Computed values

In on Si's site next to a vacancy of Si in diamond cubic Si in Fd-3m (charge -1, spin 1, about D3d symmetry, nucleus: In with 6 Si at 2.83 to 2.85 Å, part of the defect, 2.83 Å from the atom with the most spin) was studied in PBEsol on HSE06 geometries, where its spin density integrated over the atom's Voronoi cell equals 0.023 electrons. The P<sub>Si</sub>–O<sub>N</sub> pair in β-Si<sub>3</sub>N<sub>4</sub> (charge -1, spin 1/2, on the N site with 3 Si at a mean 1.73 Å, about C1 symmetry, nucleus: Si with 4 N at 1.73 to 1.76 Å, 2.99 Å from the atom with the most spin) was studied in r2SCAN on HSE06 geometries (remark: this charge is never the stable one), where its spin density integrated over the atom's Voronoi cell equals 0.008 electrons. The O<sub>i</sub>–C<sub>i</sub> pair in 4H-SiC (4H polytype, charge -1, spin 1/2, about Cs symmetry, nucleus: Si with 4 C at 1.83 to 1.89 Å, 2.61 Å from the atom with the most spin, mean of 2 alike) was studied in HSE06 hybrid DFT, where its spin density integrated over the atom's Voronoi cell equals 0.037 electrons, its site-projected net spin of s character (PAW sphere) equals 0.011 electrons, its atomic p spin population ρ<sub>p</sub> (PAW sphere) equals 0.020 electrons and its d-orbital spin population in the atom's PAW sphere equals 0.005 electrons. The point defect Fe<sub>Hf</sub> in monoclinic HfO<sub>2</sub> (charge -2, spin 2, about C1 symmetry, nucleus: Fe with 6 O at 2.09 to 2.32 Å, part of the defect and with the most spin) was studied in r2SCAN on HSE06 geometries, where its spin density integrated over the atom's Voronoi cell equals 3.692 electrons. Within PBEsol on HSE06 geometries, Al on Si's site next to interstitial F in alpha-quartz SiO2 in P3221 (charge -1, spin 1/2, about C1 symmetry, nucleus: Si with 4 O at 1.63 to 1.70 Å and 1 F at 1.75 Å, 1.7 Å from the atom with the most spin) is found to have a spin density integrated over the atom's Voronoi cell of -0.010 electrons. The point defect Pt<sub>Ga</sub> in GaN (charge 0, spin 3/2, about C3v symmetry, nucleus: Ga with 4 N at 1.93 to 1.95 Å, 3.2 Å from the atom with the most spin, mean of 3 alike) was studied in DD-PBE0 on HSE06 geometries, where its spin density integrated over the atom's Voronoi cell equals 0.007 electrons. N on Ge's site in diamond-cubic Ge in Fd-3m (at the measured lattice, charge 0, spin 1/2, about C3v symmetry, nucleus: Ge with 4 Ge at 2.45 to 2.48 Å, 4.21 Å from the atom with the most spin, mean of 6 alike) was studied in r2SCAN on HSE06 geometries (remark: probably depends on the cell's size; sensitive to the k-mesh), where its spin density integrated over the atom's Voronoi cell equals 0.015 electrons. The point defect Fe<sub>Si</sub> in Si<sub>2</sub>N<sub>2</sub>O in Cmc2<sub>1</sub> (charge 0, spin 2, about C1 symmetry, nucleus: Si with 1 O at 1.61 Å and 3 N at 1.72 to 1.73 Å, 3.01 Å from the atom with the most spin) was studied in r2SCAN on HSE06 geometries, where its spin density integrated over the atom's Voronoi cell equals 0.016 electrons.